Simulation summary

Compound, Symmetry, Method, Result
V2TlKBr8, R-3, r2SCAN+U+rVV10, electron mass (in the ab plane) 10 m_e
Ba2NdInS5, Cmc21, r2SCAN+rVV10, electron mass (along a) 0.21 m_e; electron mass (along c) 0.39 m_e; electron mass (along b) 0.66 m_e
Ti2O9P2, P-1, DFT-r2SCAN, electron mass (at 7° from the normal to the ac plane) 12 m_e; electron mass (at 18° from a) 26 m_e; electron mass (at 5° from [10−1]) 34 m_e
C20H20CoN2O8, P-1, r2SCAN+rVV10, electron mass (at 9° from a) 1.8 m_e; electron mass (at 7° from [111]) 3.7 m_e
Cs2ZrBr5Cl, I4mm, r2SCAN+rVV10, electron mass (in the ab plane) 1.3 m_e; electron mass (along c) 11 m_e
DyLa3O6, R-3, DFT-r2SCAN, electron mass (in the ab plane) 0.65 m_e; electron mass (along c) 0.56 m_e
Tl2OsBr4F2, C2/m, r2SCAN+rVV10, electron mass (at 23° from [101]) 7.2 m_e; electron mass (along b) 10 m_e; electron mass (at 14° from [10−1]) 41 m_e
RbKN2H4, Pm, r2SCAN+rVV10, electron mass (at 2° from a) 0.38 m_e; electron mass (at 2° from the normal to the ab plane) 0.44 m_e; electron mass (along b) 0.50 m_e